[AM05] Cu2SnSeS2 (space group Cc) (remark: doubtful: it includes the strain energy of another functional's geometry): formation energy = -0.29 eV/atom
[PET-MAD-S 1.6 (machine-learned potential)] orthorhombic YNbIr2Sb2 (space group No. 31): bulk modulus = 126 GPa
[revPBE0] hexagonal PtSSe (space group No. 186), on the lattice of HfSSe: theoretical smallest direct gap = 2.518 eV
[DFT-r2SCAN] hexagonal ordered Hf0.125Ti0.875S (space group No. 187): volume = 15.2 Å³/atom
[DFT-HSE06] tetragonal Mn5Fe2Pt7 (space group No. 123) (remark: not the ground state): density of states within about 0.4 eV of the Fermi level = 0.310 states/eV per atom, spin polarisation near the Fermi level = -31.02 %, largest spin moment on one atom = 4.379 μB
[DFT-r2SCAN] trigonal Ba3Mg2Cu2Bi4 (space group No. 164): volume = 32.2 Å³/atom
[DFT-r2SCAN] LuNi4Ga2Al (space group R-3m), +1% biaxial strain in the (10-10) plane: density of states within about 0.2 eV of the Fermi level = 0.443 states/eV per atom, energy relative to the unstrained cell = 1.572 meV/atom, mean in-plane stress, positive in tension = 1.874 GPa
[PET-OMAD-S (machine-learned potential)] monoclinic SnPb5SeTe5 (space group No. 8): formation energy = -0.38 eV/atom
[GFN1-xTB (tight binding)] orthorhombic Pb4CdTe5 (space group No. 71): bulk modulus = 76 GPa
[DFT-HSE06] orthorhombic ScLiAlSn (space group No. 47): formation energy = -0.50 eV/atom
[DFT-HSE06] trigonal Hf2TaS2Se4 (space group No. 156), -1.6% uniaxial strain along [0001]: density of states within about 0.2 eV of the Fermi level = 0.204 states/eV per atom
[DFT-PBEsol] monoclinic Na2ScBiSe2S2 (space group No. 10), +1.5% biaxial strain in the (001) plane, other dimensions held (remark: doubtful): electron effective mass = 0.77 m_e
[DFT-r2SCAN] tetragonal MnFeHfSn2 (space group No. 119): density of states within about 0.2 eV of the Fermi level = 0.406 states/eV per atom, spin polarisation near the Fermi level = -15.97 %, shear modulus (Hill average) = 26.13 GPa, Young's modulus (Hill average) = 72.21 GPa, elastic constant C11 = 115.8 GPa, elastic constant C12 = 108.4 GPa
[DFT-r2SCAN] L12 NbRu3: bulk modulus = 285 GPa
[MS-PBEl] Sn3Zn2Te5 (space group R-3m), at 2 GPa: density of states within about 0.2 eV of the Fermi level = 0.194 states/eV per atom
[DFT-r2SCAN] Ba2LaIrO6 (space group C2/m), +1% biaxial strain in the (001) plane, other dimensions held: mean distance to the nearest neighbour = 2.186 Å, shortest distance from O to its first shell of neighbours = 1.980 Å, longest distance from O to its first shell of neighbours = 1.985 Å